DFT-LDA run on As4SeS3Br4 [Cm] (remark: doubtful: the cell and its end members may not have kept one structure) finished: energy of mixing from AsSBr and AsSeBr in the P21/m structure = 1.131 meV/atom
PBEsol+DMFT run on Fe2NiAs [I-4], (110) facet, 12.9-Å-thick slab finished: largest lasting moment of a d shell in the paramagnet = 2.219 μB, largest instantaneous moment of a d shell = 2.579 μB
DFT (PBEsol) run on CaNb2O6 [C2/m], neutral missing Ca atom, supercell of 36 atoms finished: mean outward shift of the defect site's first shell of neighbours = 0.197 Å, largest shift of a host atom = 0.283 Å
HSE06 hybrid DFT run on alpha-SrSiO3 [C2/c], In substituting for Sr (site 2 of 2), 1 in 6 finished: lattice constant a = 12.27 Å, lattice constant b = 7.183 Å, lattice constant c = 10.93 Å, change in volume per atom = -0.378 %
r2SCAN meta-GGA run on Sr2CoTaO6 [Fm-3m], Mn on the Co site, substitution level 1/4 finished: lattice constant a = 7.899 Å, mean distance from the doped site to its 6 nearest neighbours = 1.919 Å, change in volume per atom = 5.247 %
HSE03+SOC run on BaPdZnSb2 [P4/nmm], (110) facet, 7.1-Å-thick slab finished: density of states within about 0.2 eV of the Fermi level = 0.346 states/eV per atom
DFT (PBEsol) run on WInO4 [Cmmm], (010) facet, 3.5-Å-thick slab finished: theoretical band gap = 0.00 eV
HSE06 hybrid DFT run on SrAl2Ge2O8 [P-3], (10-11) facet, 11.9-Å-thick slab finished: theoretical band gap = 3.72 eV